Computed values

r²SCAN predicts that tetragonal BaMnAgAs2 in I-4m2 has a σ_abs/V for a small spherical nanoparticle in water at λ = 400–700 nm of 11 μm²/μm³ and a σ_abs/V for a small spherical nanoparticle in water at λ = 700–1350 nm of 10 μm²/μm³.
r²SCAN predicts that rhombohedral SrPtSi2 in R-3m has a σ_abs/V for a small spherical nanoparticle in water at λ = 400–700 nm of 22 μm²/μm³ and a σ_abs/V for a small spherical nanoparticle in water at λ = 700–1350 nm of 9.7 μm²/μm³.
r²SCAN gives orthorhombic ScRhCuAu in Pmmm a σ_abs/V for a small spherical nanoparticle in water at λ = 400–700 nm of 9.8 μm²/μm³ and a σ_abs/V for a small spherical nanoparticle in water at λ = 700–1350 nm of 2.2 μm²/μm³.
r²SCAN gives YMg3Ni8 in R3m a σ_abs/V for a small spherical nanoparticle in water at λ = 400–700 nm of 22 μm²/μm³ and a σ_abs/V for a small spherical nanoparticle in water at λ = 700–1350 nm of 4.7 μm²/μm³.
r²SCAN predicts that tetragonal TiTa2Au in P4mm has a σ_abs/V for a small spherical nanoparticle in water at λ = 400–700 nm of 15 μm²/μm³ and a σ_abs/V for a small spherical nanoparticle in water at λ = 700–1350 nm of 4.7 μm²/μm³.
r²SCAN gives tetragonal HfAu in P4/nmm a σ_abs/V for a small spherical nanoparticle in water at λ = 400–700 nm of 10 μm²/μm³ and a σ_abs/V for a small spherical nanoparticle in water at λ = 700–1350 nm of 5.0 μm²/μm³.
r²SCAN predicts that cubic MgZrCoRh in F-43m has a σ_abs/V for a small spherical nanoparticle in water at λ = 400–700 nm of 14 μm²/μm³ and a σ_abs/V for a small spherical nanoparticle in water at λ = 700–1350 nm of 5.6 μm²/μm³.
r²SCAN+rVV10 gives rhombohedral Bi2Ge3S6 in R3m a σ_abs/V for a small spherical nanoparticle in water at λ = 400–700 nm of 8.0 μm²/μm³ and a σ_abs/V for a small spherical nanoparticle in water at λ = 700–1350 nm of 2.6 μm²/μm³.
r²SCAN gives cubic VCo2Cu in Fm-3m a σ_abs/V for a small spherical nanoparticle in water at λ = 400–700 nm of 7.7 μm²/μm³ and a σ_abs/V for a small spherical nanoparticle in water at λ = 700–1350 nm of 3.4 μm²/μm³.
r²SCAN predicts that monoclinic LaNi3PdGa in P2/m has a σ_abs/V for a small spherical nanoparticle in water at λ = 400–700 nm of 18 μm²/μm³ and a σ_abs/V for a small spherical nanoparticle in water at λ = 700–1350 nm of 4.3 μm²/μm³.
r²SCAN+rVV10 gives orthorhombic Ba2PdPtBi4 in Amm2 a σ_abs/V for a small spherical nanoparticle in water at λ = 400–700 nm of 20 μm²/μm³ and a σ_abs/V for a small spherical nanoparticle in water at λ = 700–1350 nm of 7.4 μm²/μm³.
r²SCAN+rVV10 predicts that orthorhombic LaIrSb2 in Cmmm has a σ_abs/V for a small spherical nanoparticle in water at λ = 400–700 nm of 11 μm²/μm³ and a σ_abs/V for a small spherical nanoparticle in water at λ = 700–1350 nm of 4.1 μm²/μm³.
r²SCAN gives rhombohedral Sc4Pd2AuZn in R-3m a σ_abs/V for a small spherical nanoparticle in water at λ = 400–700 nm of 27 μm²/μm³ and a σ_abs/V for a small spherical nanoparticle in water at λ = 700–1350 nm of 8.5 μm²/μm³.
r²SCAN+U gives tetragonal RaCeMn2O5 in P4/mmm a σ_abs/V for a small spherical nanoparticle in water at λ = 400–700 nm of 3.0 μm²/μm³ and a σ_abs/V for a small spherical nanoparticle in water at λ = 700–1350 nm of 14 μm²/μm³.
r²SCAN predicts that rhombohedral Y4PtZn2Al in R-3m has a σ_abs/V for a small spherical nanoparticle in water at λ = 400–700 nm of 16 μm²/μm³ and a σ_abs/V for a small spherical nanoparticle in water at λ = 700–1350 nm of 6.9 μm²/μm³.
r²SCAN predicts that rhombohedral InGaO2 in R-3m has a σ_abs/V for a small spherical nanoparticle in water at λ = 400–700 nm of 11 μm²/μm³ and a σ_abs/V for a small spherical nanoparticle in water at λ = 700–1350 nm of 3.0 μm²/μm³.
r²SCAN gives monoclinic CaCuSn2 in P21/m a σ_abs/V for a small spherical nanoparticle in water at λ = 400–700 nm of 15 μm²/μm³ and a σ_abs/V for a small spherical nanoparticle in water at λ = 700–1350 nm of 6.4 μm²/μm³.
r²SCAN predicts that hexagonal ZrNi6Si4 in P-6m2 has a σ_abs/V for a small spherical nanoparticle in water at λ = 400–700 nm of 13 μm²/μm³ and a σ_abs/V for a small spherical nanoparticle in water at λ = 700–1350 nm of 5.7 μm²/μm³.
r²SCAN predicts that tetragonal Sr5Ag4In in P4/mmm has a σ_abs/V for a small spherical nanoparticle in water at λ = 400–700 nm of 32 μm²/μm³ and a σ_abs/V for a small spherical nanoparticle in water at λ = 700–1350 nm of 11 μm²/μm³.
r²SCAN+rVV10 gives rhombohedral La8P3SeS4 in R-3m a σ_abs/V for a small spherical nanoparticle in water at λ = 400–700 nm of 10 μm²/μm³ and a σ_abs/V for a small spherical nanoparticle in water at λ = 700–1350 nm of 31 μm²/μm³.
r²SCAN gives hexagonal Hf5Sn3O in P63/mcm a σ_abs/V for a small spherical nanoparticle in water at λ = 400–700 nm of 13 μm²/μm³ and a σ_abs/V for a small spherical nanoparticle in water at λ = 700–1350 nm of 6.0 μm²/μm³.
r²SCAN predicts that hexagonal Y4GaC2Bi in P-6m2 has a σ_abs/V for a small spherical nanoparticle in water at λ = 400–700 nm of 23 μm²/μm³ and a σ_abs/V for a small spherical nanoparticle in water at λ = 700–1350 nm of 6.4 μm²/μm³.
r²SCAN+rVV10 gives tetragonal La4PS3 in I4/mmm a σ_abs/V for a small spherical nanoparticle in water at λ = 400–700 nm of 17 μm²/μm³ and a σ_abs/V for a small spherical nanoparticle in water at λ = 700–1350 nm of 31 μm²/μm³.
r²SCAN gives Ba2Mg6Au3 in P-62m a σ_abs/V for a small spherical nanoparticle in water at λ = 400–700 nm of 32 μm²/μm³ and a σ_abs/V for a small spherical nanoparticle in water at λ = 700–1350 nm of 3.4 μm²/μm³.